Computed values

DFT (r2SCAN) run on rhombohedral BaMg2Zn9 (space group R-3m) finished: CIE L* = 89, a* (CIELAB colour) = -1, CIELAB yellow-blue coordinate b* = -2, chroma in the CIE L*a*b* colour space = 2
DFT (r2SCAN) run on Ba2Au4Zn3Ge (space group P-4m2) finished: volume = 22.6 Å3/atom
DFT (r2SCAN) run on tetragonal Zr3Te (space group I-4) finished: electric field gradient V_zz at Te = 5.37 ×10²¹ V/m², quadrupole asymmetry parameter for tellurium = 0.80
r²SCAN+rVV10 run on monoclinic C10H10CoN4O4 (space group P21/c) finished: heat of formation = -0.33 eV/atom
DFT (r2SCAN) run on trigonal IrPtSn2 (space group P-3m1), 193Ir Mössbauer spectroscopy finished: δ(Ir) relative to metallic Ir = -0.25 mm/s
DFT (r2SCAN) run on Y2AuZn (space group P4/mmm) finished: Y 4d PDOS at E_F (states/eV/Y atom) = 0.67, Au 5d PDOS at E_F (states/eV/Au atom) = 0.069, Zn 3d PDOS at E_F (states/eV/Zn atom) = 0.010
r²SCAN+rVV10 run on Ga2Te2S (space group Imm2) finished: occupation n_4s per Ga atom = 1.1, VBM-referenced center of mass of the occupied Ga 4s partial DOS = -7.01 eV, occupation n_4p per Ga atom = 1.8, occupation n_5s per Te atom = 1.7, VBM-referenced center of mass of the occupied Te 5s partial DOS = -10.78 eV, occupation n_5p per Te atom = 4.2
DFT (r2SCAN) run on Nb4ZnB (space group P4/mcc) finished: maximum ρλ over the transport axes = 17.0 ×10⁻¹⁶ Ω m²